Simulation summary

Compound	Space group	System	Theory	Remark	Result
TiCrC₂	R-3m, #166	-0.75% equibiaxial strain in (11-20)	GGA-PBEsol	-	DOS within ~0.2 eV of EF 0.483 states/eV per atom; average vF 2.889 10⁵ m/s; total energy per atom referenced to zero strain 2.105 meV atom⁻¹; average in-plane normal stress (+ tensile, − compressive) -4.946 GPa
Li2PbGa	P4/mmm	on the lattice of Li2PbSn	GGA-PBE	doubtful: the k-mesh, or the interpolation on it, may be too coarse	DOS within ~0.2 eV of EF 0.330 states/eV per atom; average vF 8.862 10⁵ m/s
InGa2AlAs4	Pm	+2.4% uniaxial strain along [010]	GGA-PBEsol	-	cell volume per atom 24.3 A^3/atom
CaTaNb₂O₆	Amm2, #38	-3% equibiaxial strain in (100)	GGA-PBEsol	-	d_max from Nb to its first coordination shell 2.143 Å; lattice strain perpendicular to the (100) planes 2.266 %